Simulation summary

crystal	space group	method	result
Ba2GaBi4	I4/mmm, tetragonal	r2SCAN+rVV10	Ba 5p PDOS per atom integrated over occupied states 6.0; occupied Ba 5p band centre relative to EF -13.72 eV; Ga 4s PDOS per atom integrated over occupied states 1.8; occupied Ga 4s band centre relative to EF -5.55 eV; Ga 4p PDOS per atom integrated over occupied states 1.8; Bi 6s PDOS per atom integrated over occupied states 1.9
ScMnCoC2	I-4m2, tetragonal	r2SCAN	C 2p PDOS per atom integrated over occupied states 3.3; occupied C 2p band centre relative to EF -4.95 eV
Ra3Si6O12N2	P-3, trigonal	r2SCAN	Si 3p PDOS per atom integrated over occupied states 1.0; centre of gravity of the occupied Si 3p states with respect to the top of the valence band -4.72 eV; O 2p PDOS per atom integrated over occupied states 5.2; centre of gravity of the occupied O 2p states with respect to the top of the valence band -2.69 eV; N 2p PDOS per atom integrated over occupied states 4.7; centre of gravity of the occupied N 2p states with respect to the top of the valence band -3.24 eV
TlCuNpSe3	Cmcm	r2SCAN+rVV10	Tl 6s PDOS per atom integrated over occupied states 1.9; centre of gravity of the occupied Tl 6s states with respect to the top of the valence band -4.42 eV; Tl 6p PDOS per atom integrated over occupied states 0.9; Cu 3d PDOS per atom integrated over occupied states 9.7; centre of gravity of the occupied Cu 3d states with respect to the top of the valence band -1.98 eV; Np 6d PDOS per atom integrated over occupied states 2.4